Calculations on an ordered alloy with Y on 1 of 4 Al sites in aluminum nitride (AlN) in P6<sub>3</sub>mc (wurtzite phase, neutral Al<sub>3</sub>YN<sub>4</sub> cell with P3m1 symmetry, Y ordered in complete (0001) layers, under uniaxial tensile stress along [0001]) with DFT (r2SCAN) (remark: the cell distorts with no load, and only one orientation of that was followed; a plane has slipped, so the cell is no longer wurtzite) yield a bond distance r_Al–N (bond with the largest elongation, ε<sub>tensile</sub> = 0%) of 1.860 Å, a bond distance r_Al–N (bond with the largest elongation, ε<sub>tensile</sub> = 1%) of 1.870 Å, a bond distance r_Al–N (bond with the largest elongation, ε<sub>tensile</sub> = 2.5%) of 1.888 Å, a bond distance r_Al–N (bond with the largest elongation, ε<sub>tensile</sub> = 5%) of 1.921 Å, a bond distance r_Al–N (bond with the largest elongation, ε<sub>tensile</sub> = 7.5%) of 1.959 Å and a bond distance r_Al–N (bond with the largest elongation, ε<sub>tensile</sub> = 10%) of 2.004 Å.